α-cristobalite SiO₂(101) surface with 4.9 single silanol groups per nm², band of the Hf-O stretch of OH bonded to Hf (mixed with the motion of the slab's own bonds; the higher in wavenumber of 2 such; one mode per cell) at the reacting site before the step O-Hf(C5H5)(OH)2* + H2O → O-Hf(OH)3* + CpH (earlier: HfCp(NMe2)3 binds at O-H and loses NMe2 as HNMe2, then H2O replaces the grafted group's NMe2 with OH, releasing HNMe2 (twice)), lateral cell size 1.6 nm²
functional: rev-vdW-DF2
remark: not checked against measurements; less sure, as it couples to atoms that were held
infrared intensity per cell for polarization perpendicular to the surface: 4.3 km/mol

bare Ru(0001) surface, band of the rock of CH3 bonded to C (the 3rd highest in wavenumber of 4 such; 2 modes per cell) at the reacting site before the step ZnEt* → Zn* + Et* (earlier: ZnEt2 dissociates at its bond to Et), lateral cell size 1.0 nm²
functional: rev-vdW-DF2
remark: not checked against measurements
infrared intensity per cell for polarization perpendicular to the surface: 0.0 km/mol

Si(100)-(2×1), with one H on each dimer atom, band of the C-C stretch of CH2 bonded to C and Si (mixed with the rock of CH3 bonded to C; wag of CH2 bonded to C and Si; the higher in wavenumber of 2 such; one mode per cell) at the reacting site after the step Si-H* + Si(nPr)Cl3 → Si-Si(nPr)Cl2* + HCl, 1.2 nm² cell
functional: r2SCAN+rVV10
remark: not checked against measurements; the product may have lower forms
infrared intensity per cell for polarization perpendicular to the surface: 0.0 km/mol

β-Si₃N₄(0001) surface terminated with 6.0 NH₂ and 6.0 NH per nm², band of the rock of CH3 bonded to O (2 modes per cell) at the reacting site after the step N-H* + Hf(MeCp)2Me(OMe) → N-Hf(MeCp)2(OMe)* + CH4, lateral cell size 1.5 nm²
functional: PBEsol
remark: not checked against measurements; the product may have lower forms
infrared intensity per cell for polarization perpendicular to the surface: 0.2 km/mol